First-principles data

Formula; Symmetry; Functional; Remark; Result; observed
AgMnS2O8; No. 2; r2SCAN+U; -; "maximum local magnetic moment 3.44 μB; magnetisation μ_0M 0.31 T; energy by which FM order is favored over the best competing order 0.0 meV per magnetic atom"; -
AuAg2CsTe2; No. 1; rev-vdW-DF2; -; ΔH_f -0.35 eV/atom; -
Ba2OIBr; No. 46; r2SCAN+rVV10; -; mean atomic volume 33.3 Å^3/atom; -
Mn2La3Sb3O14; No. 166; r2SCAN+U; -; mean atomic volume 13.4 Å^3/atom; -
BaHgCrF4; Cccm; r2SCAN+U; -; "maximum local magnetic moment 2.91 μB; magnetisation μ_0M 0.00 T; energy by which FM order is favored over the best competing order -1 meV per magnetic atom"; -
Hf2Ba3O7; No. 139; hybrid DFT (HSE06); -; "theoretical lowest direct bandgap 5.28 eV; bandgap calculated with spin–orbit coupling (SOC) 5.16 eV; crystallographic density D_x 7.72 g/cm³; formation energy with respect to competing phases -1 meV atom⁻¹"; -
CaEu2P2O8; No. 166; DFT (r2SCAN); the magnetic order is undecided; net spin moment 1.08 μB per atom; -
BaWO4; I41/amd; DFT (r2SCAN); -; "elastic shear modulus 14 GPa; Young's modulus of elasticity 38 GPa"; -
KTaSe3; Cmc21; DFT (r2SCAN); -; mean atomic volume 28.4 Å^3/atom; -
LiAs2O3Cl; No. 8; r2SCAN+rVV10; -; "crystallographic density D_x 3.67 g/cm³; cohesive energy 4.03 eV/atom"; -
Al2MnO4 spinel; No. 227; r2SCAN+U+rVV10; -; "maximum local magnetic moment 4.00 μB; magnetisation μ_0M 0.00 T; energy by which FM order is favored over the best competing order -30 meV per magnetic atom"; ordered moment 3.58 μB (spinel, for Mn, 4.2 K, tetrahedral site, inversion 0.042, not corrected for inversion, neutron diffraction)
WGa2PtO6; No. 65; hybrid DFT (HSE06); -; theoretical lowest direct bandgap 0.89 eV; -
AgTlSe; No. 62; DD-r2SCANH with spin-orbit coupling; -; offset of the lowest direct gap above the band gap computed with DD-r²SCANH 0.08 eV; -
Fe3ZnO6; No. 146; DFT (r2SCAN); -; ΔH_f -1.56 eV/atom; -
goethite (FeO2H); -; DFT-PBE; -; "crystallographic density D_x 4.18 g/cm³; formation energy with respect to competing phases 37 meV atom⁻¹; cohesive energy 4.51 eV/atom"; density 4.4 g/cm³ (goethite, specific gravity)
Sc3In3Sn4; Cmmm; DFT (r2SCAN); -; net spin moment 0.00 μB per atom; -